First-principles data

Within r2SCAN, V3Ti3C2N4 (P3m1, trigonal) is found to have a mean atomic volume of 9.2 Å^3/atom.